{"formula": "triclinic Ba2(CO3)(TeO3)", "sg": "P-1", "xc": "HSE06", "calculated band gap [eV]": 4.42}
{"formula": "tetragonal CsIBr", "sg": "I4/mmm", "xc": "r2SCANh", "calculated band gap [eV]": 3.02}
{"formula": "rhombohedral CsRb2Au3Bi2", "sg": "R-3m", "xc": "HSE06", "calculated band gap [eV]": 1.35}
{"formula": "orthorhombic BiScO3", "sg": "Pnma", "xc": "r2SCANh", "calculated band gap [eV]": 4.08}
{"formula": "tetragonal Ba4Sr2Ta2O11", "sg": "I4/m", "xc": "HSE06", "calculated band gap [eV]": 3.49}
{"formula": "triclinic PdS2Br6", "sg": "P-1", "xc": "HSE06", "calculated band gap [eV]": 2.28}
{"formula": "orthorhombic Tl4WO5", "sg": "Aea2", "xc": "r²SCAN", "calculated band gap [eV]": 1.91}
{"formula": "monoclinic Hg4O2BrF", "sg": "Cc", "case": "start: r²SCAN", "xc": "GW (G₀W₀@r2SCAN)", "calculated band gap [eV]": 2.84}